[BLYP] ordered Mg0.5Zn0.5O [No. 6]: volume = 12.6 Å³ per atom